{"compound": "monoclinic ZrO2", "space_group": "P2_1/c", "system": "complex of silicon substituting for zirconium and strontium substituting for zirconium (SiZr–SrZr), charge -1, spin 1/2, about C1 symmetry, nucleus: Zr with 7 O at 2.08 to 2.27 Å, 2.27 Å from the atom with the most spin", "method": "r²SCAN on HSE06 geometries", "remark": "this charge is never the stable one", "quadrupole coupling eQVzz/h of ⁹¹Zr [MHz]": -34.6, "net spin on the atom (in its Voronoi cell) [electrons]": -0.015}